DFT results

formula & system & theory & remark & result \\
\hline
dissociation of adsorbed Al(CH$_{3}$)Cl into adsorbed Al(CH$_{3}$) and Cl on Ru(0001) & - & rev-vdW-DF2 & this method puts whole depositions too far uphill & ΔE$_{rxn}$ (species adsorbed separately) -0.44 eV \\
gas-phase dissociative ionization e⁻ + InMe3(PH3) → InMe3⁺ + PH3 + 2 e⁻ & - & CCSD(T)//ωB97X-D3(BJ) & not checked against measurements & thermochemical threshold E$_{th}$(0 K) 8.39 eV \\
otherwise bare Ge(001)-(2×1) & reaction SiH2* → SiH* + H* (decomposition of an adsorbed fragment; the group's H moves to a surface Ge atom that is two bonds from its site) bridging the two atoms of one dimer (Ge and Ge), 2.56 nm² supercell & RPBE//r2SCAN+rVV10 & not checked against measurements & reaction energy ΔE 0.33 eV \\
gas-phase dissociative ionization e⁻ + GeCl2(OMe) → GeCl(OMe) + Cl⁺ + 2 e⁻ & - & B2GP-PLYP-D3(BJ)//ωB97X-D3(BJ) & not checked against measurements & thermochemical threshold E$_{th}$(0 K) 14.69 eV \\
SiOCH model surface of methylated a-SiO$_{2}$ (2.8 Si-CH$_{3}$/nm², 1.4 OH/nm²) & reaction O-H* + Ru(cymene)(chd) → O-Ru(cymene)(chd·H)* (Ru(cymene)(chd) = (1,3-cyclohexadiene)(p-cymene)ruthenium) at a full inhibitor layer of acetic acid (bound by AcOH + OH* → C2H3O2* + H2O; 0.7 per nm²), in-plane cell area 1.45 nm², pressure of the gas 10 Pa & transition-state theory on HSE06-D3(BJ)//r2SCAN+rVV10 & not checked against measurements; from a constrained structure, not a true saddle; one patch of a glass that a learned potential made; the product can fall back, so it assumes a further step that takes 1 s; the slab may have a lower form; with estimated vibrations & base-10 logarithm of the per-site net rate in s⁻¹ at 150 °C, assuming no competing reactions -18.7; base-10 logarithm of the per-site net rate in s⁻¹ at 250 °C, assuming no competing reactions -16.0; base-10 logarithm of the per-site net rate in s⁻¹ at 350 °C, assuming no competing reactions -15.8 \\
oxygen vacancy near the interface of silicon (001) with HfO$_{2}$ & in amorphous HfO$_{2}$, 2.7 Å from interface 1 (HfO$_{2}$ on the top Si(001) surface), site bonded to 3 Hf & HSE06 hybrid DFT & one site in one model; one charge is only metastable; a nearby site is lower; a lower state of another sort isn't counted; not converged with the cell's size; a lower structure may be missing; this method missed its lab check; includes rebonding & ΔQ (+2/0) 19.6 amu^½ Å \\
low-density non-crystalline InGaZnO$_{4}$ (mass density 5.24 g/cm³) & O atom (bonded to 1 In, 1 Ga and 1 Zn; to 1 Ga and 2 Zn without the defect; 2.64 Å from the defect) at an O vacancy holding one H (charge +1; as H on metal; the missing O was bonded to 2 In and 2 Zn; nearest metals Zn at 1.7 Å, In at 2.3 Å, Zn at 2.4 Å, In at 2.8 Å and Zn at 4.3 Å) & r2SCAN meta-GGA & such values missed their lab check; a learned potential made the glass; includes a lasting rearrangement of the glass & ¹⁷O quadrupole coupling constant (C_Q) 4.44 MHz; asymmetry parameter η of the electric field gradient tensor 0.72 \\
monolayer NbOI$_{2}$ in the NbOI$_{2}$-type structure & at +2% strain along the metal-oxygen chain axis with the other axis held, uniform polarization reversal at fixed lattice, s is the path length over all atoms & r2SCAN+rVV10 & not checked against measurements & energy relative to the start at s = 0.06 Å 6.9 meV per 8-atom cell; energy relative to the start at s = 0.12 Å 38.9 meV per 8-atom cell; energy relative to the start at s = 0.2 Å 70.6 meV per 8-atom cell; energy relative to the start at s = 0.3 Å 26.0 meV per 8-atom cell; energy relative to the start at s = 0.38 Å 10.5 meV per 8-atom cell \\
a single Co adatom on Mo(110) with Al in a quarter of its top layer & - & r2SCAN+rVV10 & this method missed its lab check on metal adatoms; functionals disagree on its spin; the added element's arrangement is assumed & E$_{b}$ of the adatom relative to the free atom (negative = bound) -4.106 eV \\
TDMAH adsorbed on clean Ir(111) & non-dissociative adsorption, θ = 0.98 nm⁻² & vdW-DF2 & the same calculation in r2SCAN+rVV10 missed its lab check & binding energy to the surface (negative if bound) -2.18 eV \\
tBuNH2 adsorbed on Si(100)-(2×1), with one H on each dimer atom & coverage 0.85 per nm², intact & HSE06-D3//r2SCAN+rVV10 & not checked against measurements & binding energy to the surface (negative if bound) -0.35 eV \\
amorphous In-Ga oxide (In:Ga = 1:2) & O atom (bonded to 1 In and 2 Ga; 2.60 Å from the defect) at interstitial H (charge +1; as a hydroxyl; nearest metals Ga at 2.4 Å, Ga at 2.5 Å, In at 2.6 Å, In at 2.9 Å and In at 3.1 Å) & r2SCAN meta-GGA & such values missed their lab check; a learned potential made the glass & ¹⁷O quadrupole coupling constant (C_Q) 6.13 MHz; asymmetry parameter η of the electric field gradient tensor 0.09 \\